DFT results

rhombohedral Al2Ti5CN2 (R-3m, rhombohedral) was studied in PBEsol+DMFT, where its largest persistent d-electron local moment in the paramagnet equals 0.134 μB, its largest instantaneous d-shell moment m_inst equals 1.562 μB and its quasiparticle mass renormalisation equals 1.171.

Within PBEsol+DMFT, RhPt3Pd2 (P4/mmm) is found to have a largest persistent d-electron local moment in the paramagnet of 0.256 μB, a largest instantaneous d-shell moment m_inst of 1.304 μB and a quasiparticle mass renormalisation of 1.120.

hexagonal PdFeS2 (P-6m2, hexagonal) (external pressure of 4 GPa) was studied in PBEsol+DMFT, where its largest persistent d-electron local moment in the paramagnet equals 0.523 μB, its largest instantaneous d-shell moment m_inst equals 1.745 μB and its quasiparticle mass renormalisation equals 1.504.

tetragonal Al2CoIr2FeZr2 (P-4m2, tetragonal) was studied in PBEsol+DMFT, where its largest persistent d-electron local moment in the paramagnet equals 0.612 μB, its largest instantaneous d-shell moment m_inst equals 1.695 μB and its quasiparticle mass renormalisation equals 1.886.

Within PBEsol+DMFT, tetragonal InCo2Nb2 (P4/mbm, tetragonal) is found to have a largest persistent d-electron local moment in the paramagnet of 0.206 μB, a largest instantaneous d-shell moment m_inst of 1.748 μB and a quasiparticle mass renormalisation of 1.328.

1T-VS2 (-1% isotropic strain within the (10-10) plane) was studied in PBEsol+DMFT, where its largest persistent d-electron local moment in the paramagnet equals 0.351 μB, its largest instantaneous d-shell moment m_inst equals 1.818 μB and its quasiparticle mass renormalisation equals 1.350.

hexagonal Co2Nb (P6_3/mmc, hexagonal) (-0.5% [0001] uniaxial strain) was studied in PBEsol+DMFT, where its largest persistent d-electron local moment in the paramagnet equals 0.325 μB, its largest instantaneous d-shell moment m_inst equals 1.753 μB and its quasiparticle mass renormalisation equals 1.420.

Within PBEsol+DMFT, Ni3CuAl3 (R3m) is found to have a largest persistent d-electron local moment in the paramagnet of 0.347 μB, a largest instantaneous d-shell moment m_inst of 1.033 μB and a quasiparticle mass renormalisation of 1.707.

Nb2GaC MAX phase (P63/mmc) (+0.8% uniaxial strain along [11-20]) was studied in PBEsol+DMFT, where its largest persistent d-electron local moment in the paramagnet equals 0.088 μB, its largest instantaneous d-shell moment m_inst equals 1.695 μB and its quasiparticle mass renormalisation equals 1.080.

trigonal Al2Cr3HfC2 (P3m1, trigonal) was studied in PBEsol+DMFT, where its largest persistent d-electron local moment in the paramagnet equals 0.537 μB, its largest instantaneous d-shell moment m_inst equals 1.994 μB and its quasiparticle mass renormalisation equals 1.391.

Within PBEsol+DMFT, hexagonal Zn2Fe3Ho (P6/mmm, hexagonal) is found to have a largest persistent d-electron local moment in the paramagnet of 1.453 μB, a largest instantaneous d-shell moment m_inst of 2.169 μB and a quasiparticle mass renormalisation of 3.539.

trigonal Nb2LiNaS4 (P-3m1, trigonal) was studied in PBEsol+DMFT, where its largest persistent d-electron local moment in the paramagnet equals 0.000 μB and its largest instantaneous d-shell moment m_inst equals 1.654 μB.

cubic NbTaSrBaO6 (F-43m, cubic) was studied in PBEsol+DMFT, where its largest persistent d-electron local moment in the paramagnet equals 0.362 μB, its largest instantaneous d-shell moment m_inst equals 1.579 μB and its quasiparticle mass renormalisation equals 1.271.

Within PBEsol+DMFT, tetragonal In2PdF5 (P4/mmm, tetragonal) is found to have a largest persistent d-electron local moment in the paramagnet of 1.661 μB and a largest instantaneous d-shell moment m_inst of 1.741 μB.

orthorhombic SnNi5As2 (Immm, orthorhombic) was studied in PBEsol+DMFT, where its largest persistent d-electron local moment in the paramagnet equals 0.072 μB, its largest instantaneous d-shell moment m_inst equals 0.988 μB and its quasiparticle mass renormalisation equals 1.327.

hexagonal V2WS4Se2 (P-6m2, hexagonal) (in the unit cell of WTa2S4Se2) was studied in PBEsol+DMFT, where its largest persistent d-electron local moment in the paramagnet equals 0.593 μB, its largest instantaneous d-shell moment m_inst equals 1.843 μB and its quasiparticle mass renormalisation equals 1.570.

Within PBEsol+DMFT, orthorhombic Al6Mn (Cmcm, orthorhombic) is found to have a largest persistent d-electron local moment in the paramagnet of 0.244 μB, a largest instantaneous d-shell moment m_inst of 1.890 μB and a quasiparticle mass renormalisation of 1.213.

AgCrP2S6 (P2/c) was studied in PBEsol+DMFT (remark: not the ground state), where its largest persistent d-electron local moment in the paramagnet equals 3.144 μB and its largest instantaneous d-shell moment m_inst equals 3.351 μB.

tetragonal Pd6FeMg (I4mm, tetragonal) was studied in PBEsol+DMFT, where its largest persistent d-electron local moment in the paramagnet equals 3.061 μB and its largest instantaneous d-shell moment m_inst equals 3.162 μB.

monoclinic Sn2Cu3NiCo2 (Pm, monoclinic) (+0.5% [001] uniaxial strain) was studied in PBEsol+DMFT, where its largest persistent d-electron local moment in the paramagnet equals 0.617 μB, its largest instantaneous d-shell moment m_inst equals 1.491 μB and its quasiparticle mass renormalisation equals 1.745.

Within PBEsol+DMFT, tetragonal IrCo5 (P4/mmm, tetragonal) (-1.5% isotropic strain within the (001) plane) is found to have a largest persistent d-electron local moment in the paramagnet of 0.775 μB, a largest instantaneous d-shell moment m_inst of 1.619 μB and a quasiparticle mass renormalisation of 2.029.

tetragonal PbFeBa2F6 (P4/mmm, tetragonal) was studied in PBEsol+DMFT, where its largest persistent d-electron local moment in the paramagnet equals 2.941 μB and its largest instantaneous d-shell moment m_inst equals 2.960 μB.

Ta4Pd (I4/m) was studied in PBEsol+DMFT, where its largest persistent d-electron local moment in the paramagnet equals 0.037 μB, its largest instantaneous d-shell moment m_inst equals 0.861 μB and its quasiparticle mass renormalisation equals 1.006.

Within PBEsol+DMFT, tetragonal GaAlIr2Fe2Ti2 (P-4m2, tetragonal) is found to have a largest persistent d-electron local moment in the paramagnet of 0.051 μB and a largest instantaneous d-shell moment m_inst of 1.659 μB.